Simulation summary

crystal  system  method  remark  log10 of the rate of crossing the barrier in s⁻¹ (from the gas at 1 Torr, per free site, 25 °C)  log10 of the rate of crossing the barrier in s⁻¹ (from the gas at 1 Torr, per free site, 250 °C)  log10 of the rate of crossing the barrier in s⁻¹ (from the gas at 1 Torr, per free site, 600 °C)  log10 of the rate constant of crossing the barrier in s⁻¹ (from the adsorbed state, 25 °C)  log10 of the rate constant of crossing the barrier in s⁻¹ (from the adsorbed state, 250 °C)
Si(100)(2×1)-Cl, one Cl atop each dimer atom  etch step (*Si)2GeCl2 + Cl2(g) → (*Si)GeCl3 + *SiCl (Cl2 breaking the Ge-Si back bond; once the site has reacted with 1 Cl2; Ge in place of the reacting Si atom), in-plane supercell area: 1.18 nm2  transition-state theory on HSE06-D3(BJ)//r2SCAN+rVV10 with a CCSD(T) cluster correction  r2SCAN+rVV10 missed its lab check on barriers; a lower path may exist; includes the strain of a crowded layer  -10.7  -5.1  -2.1  -3.5  2.9